Simulation summary

Crystal & Symmetry & Case & Method & Remark & Result \\
\hline
As4Te3S3 & Cm & +2.4% biaxial strain in the (001) plane, other dimensions held & HSE06+D3 & doubtful & effective mass of electrons 0.28 m_0 \\
RuCu2Al4 & No. 65 & - & DFT-r2SCAN & - & ρ_calc 5.579 g cm⁻³; mean nearest-neighbour distance 2.526 angstrom; length of lattice vector a 6.051 angstrom; lattice parameter b 8.107 angstrom; cell parameter along the c axis 4.078 angstrom; average of the 12 shortest interatomic distances from the Ru site 2.649 angstrom \\
HfNbCoSi2 & No. 119 & - & DFT-r2SCAN & - & density of states within about 0.2 eV of the Fermi energy 1.058 states/eV per atom \\
Zr6RuC & P-1 & - & DFT-PBEsol & - & density of states within about 0.2 eV of the Fermi energy 0.760 states/eV per atom; shear modulus (VRH average) 54.22 GPa; modulus of elasticity (Hill average) 141.2 GPa; Poisson's ratio (Hill) 0.302; longitudinal wave speed cL in a polycrystal 5.165 km s⁻¹; isotropic aggregate VS 2.748 km s⁻¹ \\